Computed values

formula	symmetry	case	method	remark	result
Ga2SiSe	I-42d	F on Se's site	HSE06	-	transition level above valence band (+1/-1) 1.08 eV; transition level below conduction band (+1/-1) 0.67 eV
Mg$_2$CdZn$_2$Te$_5$	I$\bar{4}$m2	(100) facet, terminated by Mg$_2$CdZn$_2$Te$_5$ over Mg$_2$CdZn$_2$Te$_5$, from the bulk band edges	HSE06	-	electron affinity 3.5 eV
Cu$_2$CdGeSe$_3$S	Cm	$\mathrm{Ho_{Cd}}$ defect	r2SCAN with HSE06 band edges	4f levels left out	transition level above valence band (+1/0) 1.01 eV; transition level below conduction band (+1/0) 0.01 eV
CdZn$_3$Se$_4$	P$\bar{4}$m2	$\mathrm{F_{Se}}$ defect, Wyckoff site 2g, x = 0, y = 0.5, z = 0.14	r2SCAN+rVV10 with HSE06 band edges	further charges may be stable	transition level above valence band (+1/-1) 1.34 eV; transition level below conduction band (+1/-1) 0.76 eV